First-principles data

Q: What does LAK on r²SCAN geometries give for an O atom (bonded to 3 In and 1 Zn; to 2 In and 1 Zn without the defect; 3.36 Å from the defect) at interstitial H (charge -1; as H on metal; nearest metals Ga at 1.5 Å, In at 2.3 Å, Zn at 2.5 Å, Zn at 2.5 Å and Zn at 3.1 Å) in amorphous oxide with a metal composition of In:Ga:Zn = 1:1:4 (remark: such values missed their lab check; a learned potential made the glass; usually not the lowest form at this charge; includes a lasting rearrangement of the glass)?
A: The ¹⁷O quadrupolar coupling constant C_Q is 2.07 MHz.

Task: estimate the ωB97X-D3(BJ) result for gaseous TaO⁺ (triplet, cation of: tantalum monoxide).
Answer: d(Ta–O) 1.657 angstrom

Q: What does PBEsol on HSE06 geometries give for the Fe(Ga)–V(Ga) center in wurtzite GaN (space group P6_3mc) (charge -3, spin 5/2, about C1 symmetry, nucleus: Ga with 4 N at 1.86 to 1.98 Å, 3.13 Å from the atom with the most spin) (remark: the isotropic part lacks core polarization)?
A: The Fermi contact term for ⁶⁹Ga is 26.4 MHz and the ⁶⁹Ga anisotropic hyperfine parameter b (A∥ = a + 2b) is 1.95 MHz.

Q: What does LDA give for oxygen-deficient monoclinic ZrO2 (P21/c) with Y at a cation fraction of 6.25%, compensating vacancies at 1.56% of the oxygen positions and plane-by-plane dopant filling of contiguous cation planes normal to the polar cell's b axis (relaxed lattice, Zr30Y2O63 simulation cell)?
A: The orientationally averaged static dielectric constant, clamped cell is 19.2, the mean optical dielectric constant is 5.20, the smallest principal component of the clamped static dielectric tensor is 15.9, the intermediate principal value of the clamped static dielectric tensor is 20.1 and the highest principal component of the static clamped-strain permittivity is 21.6.

Q: What does PBEsol ΔSCF on r²SCAN+rVV10 geometries give for an S atom (bonded to 2 O, and to 2 Ru of the surface) of intact adsorbed SO2 on bare (110) face of RuAl (1.00 nm⁻² coverage) (remark: its lab check passed, but had no case like this)?
A: The binding energy Eb of the sulfur 2p3/2 level with respect to the Fermi energy after calibration to one experimental line is 164.90 eV.

Task: estimate the r²SCAN on HSE06 geometries result for F on C's site next to N on C's site in 4H-SiC (space group P63mc) (4H polytype, charge -1, spin 1/2, on the hexagonal site of C and the quasi-cubic site of C, about C1 symmetry, nucleus: C with 4 Si at 1.87 to 1.93 Å, 4.71 Å from the atom with the most spin) (remark: in a test radical the isotropic part was over 25% off the all-electron value).
Answer: ¹³C isotropic hyperfine parameter a_iso 40.9 MHz and anisotropic ¹³C HFC A_aniso (A∥ = A_iso + 2A_aniso) 3.76 MHz

Task: estimate the rev-vdW-DF2 result for CH3CH(CH3)CHC(CH3)CH3 adsorbed on Ru(10-15) (remark: this method missed its lab check).
Answer: ΔE_ads (negative for stable adsorption) -1.97 eV and energy of formation from CH4(g) and H2(g) 3.10 eV

Task: estimate the B2GP-PLYP-D3(BJ)//ωB97X-D3(BJ) result for the gas-phase dissociative ionization e⁻ + WCl5(PMe3) → WCl4(PMe3) + Cl⁺ + 2 e⁻ (remark: not checked against measurements).
Answer: thermodynamic threshold (T = 0 K) 15.69 eV

Q: What does r2SCAN give for an O atom (bonded to 2 In and 1 Ga; 2.40 Å from the defect) at an O vacancy holding one H (charge -1; as H on metal; the missing O was bonded to 1 In, 2 Ga and 1 Zn; nearest metals Ga at 1.8 Å, In at 2.0 Å, In at 2.2 Å, Zn at 2.5 Å and In at 3.2 Å) in amorphous In-Ga-Zn oxide (In:Ga:Zn = 1:2:1) (remark: such values missed their lab check; a learned potential made the glass; the structure isn't a minimum in HSE06; metals trap two of the electrons, and in HSE06 such forms are almost never as stable as charge +1)?
A: The ¹⁷O quadrupolar coupling constant C_Q is 3.70 MHz and the quadrupolar asymmetry parameter ηQ is 0.28.

Q: What does optB88-vdW//rev-vdW-DF2 give for the reaction Pt(Cp)* + H* → Pt* + CpH* on Si-terminated PtSi(011) (axes b < a < c) (remark: this method puts whole depositions too far uphill)?
A: The surface reaction energy ΔE, each adsorbate in its own cell is 0.02 eV.

Q: What does r²SCAN+rVV10 give for bis(cyclopentadienyl)cobalt adsorbed on TiN(111) + 1 ML O (next-layer N sites) + 1/3 ML H (on O) (in-plane cell area 0.93 nm²)?
A: The difference in cell dipole moment, after minus before adsorption (positive if its positive end points outward) is 0.42 e Å, the ΔΦ is -0.82 eV, the zero-point energy (ZPE) contribution to the adsorption energy is 0.07 eV and the harmonic-limit adsorption entropy at 250 °C, 1 bar is -186 J/(mol K).

Task: estimate the PBEsol + Boltzmann transport with a constant mean free path result for Li13Sn5 (space group P-3m1) (r2SCAN-optimized geometry) (remark: not checked against measurements).
Answer: transverse ordinary magnetoresistance Δρ/ρ0 (three-axis mean, B × mean free path = 100 T·nm) 1.8 %, transverse ordinary magnetoresistance Δρ/ρ0 (three-axis mean, B × mean free path = 1000 T·nm) 59 %, orbital magnetoresistance with field parallel to current (average of three axes, B times mean free path = 100 T nm) 1.2 % and orbital magnetoresistance with field parallel to current (average of three axes, B times mean free path = 1000 T nm) 25 %

Task: estimate the r2SCAN result for one impact of a neutral 25 eV Ar atom on uncovered Cu(111) substrate (incident along the normal, on a line that passes 1.39 Å from Cu at the top and 1.43 Å from Cu at the top, slab at 0 K, at the moment of the greatest force on the projectile) (remark: not checked against measurements; one trajectory, not a mean).
Answer: system potential energy measured from that of the unperturbed target and the free projectile 13.23 eV

Q: What does HSE06 on r²SCAN geometries give for an O atom (bonded to 1 In, 1 Ga and 2 Zn; 3.85 Å from the defect) at interstitial H (charge -1; as H on metal; nearest metals Zn at 1.7 Å, Zn at 1.9 Å, In at 2.2 Å, Ga at 2.7 Å and Ga at 3.1 Å) in amorphous InGaZnO4 generated with a cooling rate of 3 K/ps (remark: such values missed their lab check; a learned potential made the glass; usually not the lowest form at this charge; includes a lasting rearrangement of the glass)?
A: The ¹⁷O quadrupolar coupling constant C_Q is 2.69 MHz.

Task: estimate the transition-state theory on r²SCAN+rVV10 (no better than guessing on published processes) result for the initial uptake of HfCl4 after the inhibitor acetylacetone (enol) (100 Pa; a full layer wherever it stays) on bare Cu(111) vs. β-Si3N4(0001) (6.0 nm⁻² OH, 6.0 nm⁻² NH) (10 Pa precursor partial pressure) (remark: this method missed its lab check on sticking probabilities; first steps on ideal surfaces, not a film's selectivity; the slab has a lower form; this approach missed its lab check on selectivity; uptake on Cu(111) may be too high; uptake on hydroxylated Si3N4 may be too low).
Answer: orders of magnitude in uptake-rate ratio, Cu(111) over hydroxylated Si3N4, at 350 °C 6.2

Q: What does r2SCAN give for Hg on C's site in C (space group Fd-3m) (net spin 1 μB at charge -1 and 0 μB at charge -2) (remark: the carrier changes its orbital on the way; such barriers missed their lab check, and real ones can be far lower)?
A: The activation barrier for capture of an electron at charge -1, Marcus model is 1.99 eV.